Computed values

Crystal & Symmetry & Case & experimental value & Functional & Remark & Calculated band gap [eV] \\
\hline
o-hafnium oxide & Pca2$_1$ & - & HfO2 (amorphous): band gap 5.7 eV (electron energy loss spectroscopy) & PBE & - & 4.33 \\
ordered In$_{0.25}$Ga$_{0.25}$Al$_{0.5}$P(11$\bar{2}$0) surface & P3m1 & 7.8 Å film & - & HSE06@PBE & - & 2.55 \\
tantalum monoboride (TaB) & - & (001) thin film, about 8 Å thick, with Nb for the outermost Ta & - & RPBE & - & 0.00 \\
ordered Sb$_2$S$_{1.5}$Te$_{1.5}$ & C2/m & - & - & HSE06 & doubtful: the step to a band edge, which was taken from another method's bands, may not hold here & 0.00 \\